DFT results

bare (100) face of TiN, MoCl5 adsorbed on a full inhibitor layer of benzoic acid (bound by PhCOOH → C7H5O2* + ½ H2; 5.6 per nm²), less one molecule per cell,, 10 Pa gas pressure, 1.78 nm² cell / transition-state theory on optB88-vdW//r2SCAN+rVV10 (remark: not checked against measurements; each molecule is taken to wait as the bound ion; the adsorbed precursor is ionized, so this holds only at about one per cell; with estimated vibrations) / log10 of the equilibrium fractional coverage by the intact molecule at 400 °C, ignoring reactions -0.3
bare W(110), tricarbonyl(trimethylenemethane)ruthenium adsorbed on a full inhibitor layer of aniline (bound by aniline → C6H6N* + ½ H2; 2.7 per nm²), 1.48 nm² cell, gas at 10 Pa / transition-state theory on rev-vdW-DF2//r2SCAN+rVV10 (remark: not checked against measurements; with estimated vibrations) / log10 of the equilibrium fractional coverage by the intact molecule at 250 °C, ignoring reactions -8.6
amorphous HfO2 with 6.7 OH/nm², tris(methylcyclopentadienyl)yttrium adsorbed on a full inhibitor layer of butanethiol (bound by BuSH + OH* → C4H9S* + H2O; 3.3 per nm²), 10 Pa gas pressure, 1.19 nm² cell / transition-state theory on rev-vdW-DF2//r2SCAN+rVV10 (remark: not checked against measurements; crowded by its periodic images; one patch of a glass that a learned potential made; with estimated vibrations) / log10 of the equilibrium fractional coverage by the intact molecule at 250 °C, ignoring reactions -7.2
SiO2 (amorphous, 4.1 surface F per nm²), methoxo(methyl)bis(methylcyclopentadienyl)hafnium adsorbed, 10 Pa gas pressure, 1.45 nm² cell / transition-state theory on optB88-vdW//r2SCAN+rVV10 (remark: not checked against measurements; one patch of a glass that a learned potential made; the adsorbed molecule has a nearly broken bond; the slab has a lower form) / log10 of the equilibrium fractional coverage by the intact molecule at 250 °C, ignoring reactions -9.0
bare Ru(0001) surface, bis(cyclopentadienyl)dimethylhafnium adsorbed on a full inhibitor layer of acetylacetone (enol) (bound by Hacac → C5H7O2* + ½ H2; 2.5 per nm²), 10 Pa gas pressure, 1.57 nm² cell / transition-state theory on optB88-vdW//r2SCAN+rVV10 (remark: not checked against measurements; with estimated vibrations) / log10 of the equilibrium fractional coverage by the intact molecule at 250 °C, ignoring reactions -4.2